Calculated properties

Within HSE06, Ca2AlGaNb2O10 in C2 is found to have a theoretical energy band gap of 4.66 eV. KGeO6I in P312 (-1.2% uniaxial strain along [1-100]) was studied in MACE-MPA-0 (machine-learned potential), where its mean atomic volume equals 15.6 Å3/atom. Within HSE06, BaAgO2 in Cmmm is found to have a theoretical energy band gap of 0.00 eV. MgCdZn2S4 in R3m was studied in GGA-PBEsol, where its incompressibility equals 67 GPa. ZrGaAl2 in I4/mmm (at p = 5 GPa) was studied in rVV10 (remark: without LO-TO splitting), where its highest Γ-point phonon frequency equals 313 cm^-1. Nb3Mo5 in P-4m2 was studied in GGA-PBEsol, where its theoretical energy band gap equals 0.00 eV. Pb2HfSnO6 in R3 was studied in MACE-MPA-0 (machine-learned potential) (remark: doubtful: it relaxed to a cell whose proportions differ from the given one's by over 8%), where its elastic stiffness coefficient c44 equals 1.88 GPa, its Poisson's ratio (Hill) equals 0.319, its longitudinal wave speed c_L in a polycrystal equals 2.660 km s⁻¹, its aggregate shear-wave velocity V_S equals 1.370 km s⁻¹ and its θ_D^el equals 170.1 K. Within EAM (force field), TaPt in Pmma (remark: doubtful: it relaxed to a cell whose proportions differ from the given one's by over 8%) is found to have a mean atomic volume of 16.7 Å3/atom. Within MACE-MPA-0 (machine-learned potential), Sc2PSe in P4/mmm is found to have a formation energy from the elements of -1.61 eV atom⁻¹. L12 Pt3Sn in Pm-3m (biaxially strained by +0.5% in the (111) plane) was studied in GGA-PBEsol, where its lowest optical-branch frequency at the BZ center (negative for an imaginary mode) equals 87.53 cm^-1. Within HSE06, BaSrHf3O8 in Cm is found to have a theoretical energy band gap of 5.77 eV. Within PET-MAD-S 1.6+D3(BJ) (machine-learned potential), YPdP in F-43m is found to have an incompressibility of 148 GPa. Within HSE06, NiCo2Sn2 in P-6m2 (remark: not the ground state) is found to have a net magnetic moment μ of 0.75 Bohr magnetons per atom. Within SevenNet-l3i5 (machine-learned potential), SrPt2Cu3 in P6/mmm (on the lattice of SrPt2Au3) is found to have a lowest optical-branch frequency at the BZ center (negative for an imaginary mode) of 26.66 cm^-1. Within GGA-PBEsol, Ti6Ga2C in P4/mmm is found to have a density of states within about 0.2 eV of the Fermi energy of 1.014 states/eV per atom, a Voigt–Reuss–Hill shear modulus of 81.61 GPa, an E_VRH of 205.5 GPa, an elastic stiffness coefficient c11 of 269.7 GPa, an elastic stiffness coefficient c12 of 81.15 GPa and an elastic stiffness coefficient c13 of 96.77 GPa. TiRh3 in Pm-3m (-3% uniaxial strain along [111]) was studied in HSE03, where its lowest optical-branch frequency at the BZ center (negative for an imaginary mode) equals 162.0 cm^-1. GaIn4As3P2 in R3m was studied in HSEsol, where its electron effective mass equals 0.06 m₀. V2BC in Amm2 was studied in r2SCAN+rVV10, where its formation energy from the elements equals -0.63 eV atom⁻¹. Within r²SCAN, CaLaCd2 in Fm-3m is found to have an electron-phonon coupling constant λ of 0.525 and an average distance an electron travels between collisions at 300 K of 5.152 nm. Ta5In3 in Cmmm was studied in PET-OMat-S (machine-learned potential), where its Voigt–Reuss–Hill shear modulus equals 58.35 GPa, its E_VRH equals 154.7 GPa, its Poisson's ratio (Hill) equals 0.326, its longitudinal wave speed c_L in a polycrystal equals 4.099 km s⁻¹, its aggregate shear-wave velocity V_S equals 2.084 km s⁻¹ and its θ_D^el equals 259.2 K. half-Heusler TiIrSb (+1.2% uniaxial deformation along [110]) was studied in r²SCAN, where its theoretical density equals 10.34 g/cm^3, its average nearest-neighbor distance equals 2.652 Å, its shortest Ti nearest-neighbour distance equals 2.649 Å, its longest center-to-vertex distance in the Ti coordination polyhedron equals 2.677 Å and its average transverse strain equals -0.366 %. Within vdW-DF3-opt2, InGaY4N6 in Cm is found to have a mean atomic volume of 15.8 Å3/atom. Mn3Ge in P63/mmc was studied in HSE06 (remark: doubtful; without LO-TO splitting), where its highest Γ-point phonon frequency equals 234 cm^-1. Within LDA, TeO2 in C2 (at p = 6 GPa) is found to have a theoretical energy band gap of 2.42 eV. In experiments on TeO2 (α, P41212) at ambient pressure, the optical gap is 3.75 eV.